First-principles data

1. In₂BPSb₂ (#156): PBEsol density of states within about 0.2 eV of the Fermi level 0.146 states/eV per atom
2. ilmenite-type lithium metaniobate, (0001) slab, t_film = 4.6 Å: LDA ionization potential 6.94 eV